First-principles data

crystal; symmetry; system; functional; result
rhombohedral CoGe(BO3)2; R-3; -; PBE+U; crystal density 4.55 g/cc
rhombohedral Na3Cd2Cl7; R-3m; -; vdW-DF3-opt2; "crystal density 2.89 g/cc; ΔE vs. competing phases 84 meV atom⁻¹"
LiNiCoO4; P4122; -; r²SCAN+U; crystal density 4.99 g/cc
rhombohedral Lu4V3ReO14; R-3m; -; r²SCAN+U; crystal density 8.46 g/cc
monoclinic Bi2AlS4I; C2/m; -; optB86b-vdW; "crystal density 5.70 g/cc; ΔE vs. competing phases 31 meV atom⁻¹"
(AsCl3)(AsOCl3); Cm; -; r²SCAN+rVV10; "crystal density 2.32 g/cc; ΔE vs. competing phases 40 meV atom⁻¹; crystal binding energy relative to isolated atoms 2.70 eV atom⁻¹"
cubic Cs2FeAlO4; F-43m; -; r²SCAN+U; "crystal density 4.70 g/cc; ΔE vs. competing phases 30 meV atom⁻¹"
orthorhombic Tl2HgSe2; Ibam; -; r²SCAN+rVV10; "crystal density 8.33 g/cc; ΔE vs. competing phases 72 meV atom⁻¹; crystal binding energy relative to isolated atoms 2.47 eV atom⁻¹"
triclinic Cs3V2O3(O2)F5; P-1; -; DFT-r2SCAN; "crystal density 3.83 g/cc; ΔE vs. competing phases 49 meV atom⁻¹; crystal binding energy relative to isolated atoms 4.65 eV atom⁻¹"
orthorhombic Rb2PdAs2; Cmcm; -; DFT-r2SCAN; "crystal density 4.33 g/cc; ΔE vs. competing phases 12 meV atom⁻¹; crystal binding energy relative to isolated atoms 2.88 eV atom⁻¹"
rhombohedral FeVMoO7; R3; -; PBE+U; crystal density 2.77 g/cc
monoclinic NaLaOs4P4; C2/m; NM calculation; r²SCAN+rVV10; "crystal density 10.09 g/cc; crystal binding energy relative to isolated atoms 6.02 eV atom⁻¹; density of states at the Fermi energy 0.40 per eV per atom"